tetragonal LaYPt₄Ge₄ [P4mm, No. 99] was studied in r2SCAN meta-GGA, where its average QTAIM atomic volume of La equals 20.8 Å³, its average QTAIM atomic volume of Y equals 15.9 Å³, its average QTAIM atomic volume of Pt equals 22.9 Å³ and its average QTAIM atomic volume of Ge equals 15.3 Å³.

Within r2SCAN+rVV10, triclinic C₁₃H₁₃NO₃S [P1̄, No. 2] is found to have an average QTAIM atomic volume of C of 10.8 Å³, an average QTAIM atomic volume of H of 6.1 Å³, an average QTAIM atomic volume of O of 16.8 Å³, an average QTAIM atomic volume of N of 13.2 Å³ and an average QTAIM atomic volume of S of 5.7 Å³.

Within r2SCAN+U, orthorhombic AgCuSbO₄ [Imma, No. 74] is found to have an average QTAIM atomic volume of Ag of 18.9 Å³, an average QTAIM atomic volume of Cu of 10.9 Å³, an average QTAIM atomic volume of Sb of 9.4 Å³ and an average QTAIM atomic volume of O of 12.6 Å³.

Ge4SeS3 [Pm] was studied in r2SCAN+rVV10, where its average QTAIM atomic volume of Ge equals 19.0 Å³, its average QTAIM atomic volume of Se equals 29.9 Å³ and its average QTAIM atomic volume of S equals 26.5 Å³.

Cs2ZnS2 [Ibam] was studied in r2SCAN+rVV10, where its average QTAIM atomic volume of Cs equals 37.9 Å³, its average QTAIM atomic volume of Zn equals 12.5 Å³ and its average QTAIM atomic volume of S equals 34.1 Å³.

triclinic K₄InPu₃O₁₂ [P1̄, No. 2] was studied in r2SCAN+U, where its average QTAIM atomic volume of K equals 17.8 Å³, its average QTAIM atomic volume of In equals 12.2 Å³, its average QTAIM atomic volume of Pu equals 14.0 Å³ and its average QTAIM atomic volume of O equals 14.7 Å³.

monoclinic La₂Ti₂O₇ was studied in r2SCAN meta-GGA, where its average QTAIM atomic volume of La equals 17.7 Å³, its average QTAIM atomic volume of Ti equals 7.0 Å³ and its average QTAIM atomic volume of O equals 13.0 Å³.

Within r2SCAN meta-GGA, Pd8GaSb2 [C2/m] is found to have an average QTAIM atomic volume of Pd of 16.7 Å³, an average QTAIM atomic volume of Ga of 11.7 Å³ and an average QTAIM atomic volume of Sb of 17.1 Å³.

SrCaCuGe3 [Fmmm] was studied in r2SCAN meta-GGA, where its average QTAIM atomic volume of Sr equals 19.1 Å³, its average QTAIM atomic volume of Ca equals 15.1 Å³, its average QTAIM atomic volume of Cu equals 20.0 Å³ and its average QTAIM atomic volume of Ge equals 27.3 Å³.

Within r2SCAN+rVV10, C9H10O2 [P21] is found to have an average QTAIM atomic volume of C of 10.0 Å³, an average QTAIM atomic volume of H of 6.1 Å³ and an average QTAIM atomic volume of O of 16.9 Å³.

Li2BiIO6 [R-3] was studied in r2SCAN meta-GGA, where its average QTAIM atomic volume of Li equals 3.0 Å³, its average QTAIM atomic volume of Bi equals 18.1 Å³, its average QTAIM atomic volume of I equals 8.4 Å³ and its average QTAIM atomic volume of O equals 14.8 Å³.

Within r2SCAN meta-GGA, triclinic NiPdTe₂ [P1̄, No. 2] is found to have an average QTAIM atomic volume of Ni of 12.2 Å³, an average QTAIM atomic volume of Pd of 19.1 Å³ and an average QTAIM atomic volume of Te of 28.7 Å³.

Within r2SCAN meta-GGA, trigonal TiV₈W₃ [P3m1, No. 156] is found to have an average QTAIM atomic volume of Ti of 10.5 Å³, an average QTAIM atomic volume of V of 12.2 Å³ and an average QTAIM atomic volume of W of 20.8 Å³.

Pd3AgHg2 [Cmmm] was studied in r2SCAN meta-GGA, where its average QTAIM atomic volume of Pd equals 16.6 Å³, its average QTAIM atomic volume of Ag equals 16.0 Å³ and its average QTAIM atomic volume of Hg equals 18.1 Å³.

monoclinic RbKCo₂Se₄ [C2, No. 5] was studied in r2SCAN+rVV10, where its average QTAIM atomic volume of Rb equals 27.0 Å³, its average QTAIM atomic volume of K equals 22.1 Å³, its average QTAIM atomic volume of Co equals 12.9 Å³ and its average QTAIM atomic volume of Se equals 35.1 Å³.

trigonal TlMo₆O₁₇ [P3̄m1, No. 164] was studied in r2SCAN+U, where its average QTAIM atomic volume of Tl equals 27.6 Å³, its average QTAIM atomic volume of Mo equals 10.1 Å³ and its average QTAIM atomic volume of O equals 16.0 Å³.

cubic Sc₃Ni₆Zn₂ [Im3̄m, No. 229] was studied in r2SCAN meta-GGA, where its average QTAIM atomic volume of Sc equals 13.3 Å³, its average QTAIM atomic volume of Ni equals 13.8 Å³ and its average QTAIM atomic volume of Zn equals 16.6 Å³.

KNaMoF6 [P-31c] was studied in r2SCAN+U, where its average QTAIM atomic volume of K equals 20.7 Å³, its average QTAIM atomic volume of Na equals 8.3 Å³, its average QTAIM atomic volume of Mo equals 10.5 Å³ and its average QTAIM atomic volume of F equals 17.7 Å³.

monoclinic Gd₅O₄(SeO₃)₂Cl₃ [C2/m, No. 12] was studied in r2SCAN meta-GGA, where its average QTAIM atomic volume of Gd equals 14.8 Å³, its average QTAIM atomic volume of Se equals 14.9 Å³, its average QTAIM atomic volume of Cl equals 31.0 Å³ and its average QTAIM atomic volume of O equals 13.8 Å³.

trigonal Li₂ThP₂ [P3̄m1, No. 164] was studied in r2SCAN meta-GGA, where its average QTAIM atomic volume of Li equals 3.8 Å³, its average QTAIM atomic volume of Th equals 22.1 Å³ and its average QTAIM atomic volume of P equals 37.1 Å³.

Within r2SCAN+rVV10, orthorhombic KCuThSe₂S [Cmcm, No. 63] is found to have an average QTAIM atomic volume of K of 20.9 Å³, an average QTAIM atomic volume of Cu of 14.6 Å³, an average QTAIM atomic volume of Th of 21.0 Å³, an average QTAIM atomic volume of Se of 35.2 Å³ and an average QTAIM atomic volume of S of 28.2 Å³.

Within r2SCAN meta-GGA, monoclinic Ti₂Pt₄Zn₃ [C2/m, No. 12] is found to have an average QTAIM atomic volume of Ti of 9.3 Å³, an average QTAIM atomic volume of Pt of 19.7 Å³ and an average QTAIM atomic volume of Zn of 11.6 Å³.

Within r2SCAN meta-GGA, monoclinic CaCrAl₁₁ [C2/m, No. 12] is found to have an average QTAIM atomic volume of Ca of 13.9 Å³, an average QTAIM atomic volume of Cr of 17.5 Å³ and an average QTAIM atomic volume of Al of 17.3 Å³.

Mn2Rh3In [Cmmm] was studied in r2SCAN meta-GGA, where its average QTAIM atomic volume of Mn equals 10.8 Å³, its average QTAIM atomic volume of Rh equals 17.9 Å³ and its average QTAIM atomic volume of In equals 14.2 Å³.

Within r2SCAN meta-GGA, orthorhombic HfZr₂Cu₃Al₃ [Amm2, No. 38] is found to have an average QTAIM atomic volume of Hf of 15.3 Å³, an average QTAIM atomic volume of Zr of 15.0 Å³, an average QTAIM atomic volume of Cu of 22.2 Å³ and an average QTAIM atomic volume of Al of 11.7 Å³.

Cs2SnICl3 [I4mm] was studied in r2SCAN+rVV10, where its average QTAIM atomic volume of Cs equals 40.6 Å³, its average QTAIM atomic volume of Sn equals 21.3 Å³, its average QTAIM atomic volume of I equals 58.6 Å³ and its average QTAIM atomic volume of Cl equals 35.1 Å³.

monoclinic CsCrP₂S₇ [C2, No. 5] was studied in r2SCAN meta-GGA, where its average QTAIM atomic volume of Cs equals 39.2 Å³, its average QTAIM atomic volume of Cr equals 9.9 Å³, its average QTAIM atomic volume of P equals 10.3 Å³ and its average QTAIM atomic volume of S equals 30.4 Å³.

triclinic C₁₃H₈N₃O₇Re [P1̄, No. 2] was studied in r2SCAN+rVV10, where its average QTAIM atomic volume of Re equals 13.8 Å³, its average QTAIM atomic volume of C equals 9.2 Å³, its average QTAIM atomic volume of O equals 17.8 Å³, its average QTAIM atomic volume of N equals 12.6 Å³ and its average QTAIM atomic volume of H equals 4.9 Å³.

Within r2SCAN meta-GGA, orthorhombic Mg₈Ga₂Al [Immm, No. 71] is found to have an average QTAIM atomic volume of Mg of 8.6 Å³, an average QTAIM atomic volume of Ga of 49.3 Å³ and an average QTAIM atomic volume of Al of 58.6 Å³.

rhombohedral Na₃Tl₃PbCl₈ [R3̄m, No. 166] was studied in r2SCAN+rVV10, where its average QTAIM atomic volume of Na equals 9.3 Å³, its average QTAIM atomic volume of Tl equals 31.5 Å³, its average QTAIM atomic volume of Pb equals 23.6 Å³ and its average QTAIM atomic volume of Cl equals 33.7 Å³.

monoclinic Ti₂CoIrSb₂ [Pm, No. 6] was studied in r2SCAN meta-GGA, where its average QTAIM atomic volume of Ti equals 10.8 Å³, its average QTAIM atomic volume of Co equals 15.9 Å³, its average QTAIM atomic volume of Ir equals 24.1 Å³ and its average QTAIM atomic volume of Sb equals 23.4 Å³.

Within r2SCAN meta-GGA, monoclinic Sr₂CuGa [P2₁/m, No. 11] is found to have an average QTAIM atomic volume of Sr of 23.9 Å³, an average QTAIM atomic volume of Cu of 31.8 Å³ and an average QTAIM atomic volume of Ga of 38.8 Å³.